Simulation summary

near-interface Si dangling bond with three O neighbours in SiO2/Si(001) (model 2), 2.6 Å into the amorphous SiO2 from interface 1, total charge 0, reaction: Si-Cl + H2O → Si-OH + HCl | r2SCAN+rVV10 (remark: one path at one site in one model; not checked against measurements) | ΔE_IS relative to a lone neutral passivated DB and H2O gas -0.53 eV | energy of the transition state with respect to a lone neutral passivated site and a free H2O molecule 0.61 eV | energy of the reaction end point, taking the isolated charge-neutral passivated site plus H2O(g) as zero -0.93 eV
SiO2 on Si0.5Ge0.5(001) strained to Si, Si dangling bond (backed by two Si and one Ge, a centre of the Pb family) near the interface, 0.9 Å into the Si0.5Ge0.5 from interface 1, total charge 0, reaction: Si-H + H2O → Si-OH + H2 | r2SCAN+rVV10 (remark: one path at one site in one model; the reactants have a lower arrangement; not checked against measurements) | ΔE_IS relative to a lone neutral passivated DB and H2O gas -0.23 eV
•Si≡Si3 defect near the HfO2/Si(001) interface, 0.7 Å into the Si from interface 2, the lower (001) face of Si against HfO2, total charge 0, reaction: Si-H + H2O → Si-OH + H2 | HISS (remark: one path at one site in one model; an end point may not be fully relaxed; not checked against measurements) | ΔE_IS relative to a lone neutral passivated DB and H2O gas -0.57 eV